First-principles data

Within PBEsol, neutral v(Mo) (next to 6 Se) in ordered W0.25Mo0.75Se1.75Te0.25 (Pm) (24-atom supercell, elemental reference states) (remark: doubtful: it includes the strain energy of another functional's geometry) is found to have a defect formation energy of 4.90 eV.
Within r2SCAN, neutral Mo(Pt) in TiMo5PtAl (Pmm2) (32-atom supercell, elemental reference states) is found to have a defect formation energy of 1.09 eV.